{"formula": "Co4FeNi8", "sg": "C2/m", "case": "(100)-oriented surface, film thickness 7.8 Å", "xc": "HSE06", "electronic DOS in a window of about ±0.2 eV centered on the Fermi energy [states/eV per atom]": 0.178, "spin polarization ratio near the Fermi energy [%]": 25.16, "maximum spin magnetic moment on a single atom [μB]": 3.340}
{"formula": "AlGa3InSb5", "sg": "Cm", "xc": "HSE06", "harmonic average of the effective mass of holes over crystal directions [m_0]": 0.112, "median of the energy distribution of optical transitions [eV]": 3.729}
{"formula": "AlBa2CaGaP4", "sg": "Cm", "xc": "r2SCAN", "mean atomic volume [A^3/atom]": 25.1}
{"formula": "Pt2SSe2Te", "sg": "Pm", "case": "neutral vacant Se site (site 4 of 4), calculated in a cell of 24 atoms", "xc": "r2SCAN", "electronic DOS in a window of about ±0.4 eV centered on the Fermi energy [states/eV per atom]": 0.309}
{"formula": "Br2CaH", "sg": "P-1", "xc": "HISS", "calculated largest energy gap near the Fermi level [eV]": 7.034, "calculated E_gap (HOMO-LUMO) [eV]": 7.034}
{"formula": "Ga2InPd8", "sg": "Immm", "case": "(001)-oriented surface, film thickness 18.2 Å", "xc": "mBEEF", "work function Φ [eV]": 4.88}
{"formula": "Au11PtSr", "sg": "P-1", "case": "neutral vacant Au site (site 2 of 7), calculated in a cell of 26 atoms", "xc": "r2SCAN", "mean radial shift ⟨Δr⟩ of the defect's first neighbours (negative if inward) [Å]": -0.111, "maximum atomic displacement in the host lattice [Å]": 0.295}
{"formula": "AuHf2Pt3Zr2", "sg": "I4mm", "xc": "PET-OMat-S (machine-learned potential)", "mean atomic volume [A^3/atom]": 19.3}